{"formula": "interstitial F in a non-crystalline In-Ga-Zn mixed oxide (In:Ga:Zn = 2:3:1 by moles of metal)", "case": "at a site where it rests at charge -1 as a fluoride ion, with F bonded to Ga at 1.96 Å, Zn at 2.04 Å, Fermi level at the conduction band minimum, against ½F2", "xc": "DFT-r2SCAN", "remark": "a learned potential made the glass; not checked against measurements; one site in one model; includes a lasting rearrangement of the glass", "formation energy in charge state -1 [eV]": -2.67}
{"formula": "O vacancy close to the SiO2/Al0.25Ga0.75N interface for the two polar orientations of Al0.25Ga0.75N", "case": "2.7 Å into the amorphous SiO2 from interface 2, the N face, (000-1), of Al0.25Ga0.75N against SiO2, at a site bonded to 2 Si, Fermi level at the VBM of Al0.25Ga0.75N, against O2 molecules", "xc": "DFT-r2SCAN", "remark": "one site in one model; not checked against measurements", "defect formation energy in charge state 0 [eV]": 5.88}
{"formula": "O atom adsorbed on Mo(321) at an O precoverage of 13.2 nm⁻²", "case": "1.67 nm² cell", "xc": "r2SCAN+rVV10//rev-vdW-DF2", "remark": "the same calculation in rev-vdW-DF2 missed its lab check on clean surfaces; the layer rearranges into a lower form than its reference", "formation energy relative to H2O(g) and H2(g) [eV]": -1.97}
{"formula": "atomic H adsorbed on Si-terminated tetragonal WSi2(112) precovered with 18.5 W per nm²", "case": "1.24 nm² cell", "xc": "RPBE//rev-vdW-DF2", "remark": "the same calculation in rev-vdW-DF2 missed its lab check on clean surfaces; the layer is metastable", "formation energy relative to H2(g) [eV]": -0.91, "coverage-induced change in adsorption energy from the clean surface (positive if weaker) [eV]": -0.39}
{"formula": "As_Si point defect near the Si4O5N2/Si(001) interface", "case": "1.6 Å into the amorphous Si4O5N2 from interface 2, at a site bonded to 1 N + 3 O, Fermi level at the VBM of Si, against grey As and Si", "xc": "DFT-r2SCAN", "remark": "one site in one model; includes a wider rearrangement of the stack; not checked against measurements", "defect formation energy in charge state 0 [eV]": 4.75, "defect formation energy in charge state -1 [eV]": 5.56}
{"formula": "CH2NCH2 on η2-CuAl(001), Al/Cu termination, axes chosen so that b < c < a", "xc": "r2SCAN+rVV10//rev-vdW-DF2", "remark": "the same calculation in rev-vdW-DF2 missed its lab check", "E_form (ref. CH4(g), NH3(g), H2(g)) [eV]": 1.90}
{"formula": "Zr(CH3O)(MeCp) adsorbed on Al-terminated D023-ZrAl3(110)", "xc": "rev-vdW-DF2", "remark": "this method missed its lab check", "formation energy referenced to solid Zr and gas-phase CH4, H2O and H2 [eV]": 3.32}
{"formula": "O_i near the SiO2/Si0.75Ge0.25(001) interface, Si0.75Ge0.25 strained to Si", "case": "1.8 Å into the Si0.75Ge0.25 from interface 1, bonded to 2 Si at charge 0, bonded to 2 Si at charge -2, Fermi level at the VBM of Si0.75Ge0.25, against O2 molecules", "xc": "DFT-HSE06", "remark": "one site in one model; its rebonding leaves an atom further out short of a bond; its depth differs with its charge; not checked against measurements", "defect formation energy in charge state -1 [eV]": 0.00}